Calculated properties

- SiO2 with the ATS framework at 314 K and 3 bar: PBE-D3(BJ) relative energy (quartz form = 0) 10.2 kJ/mol per T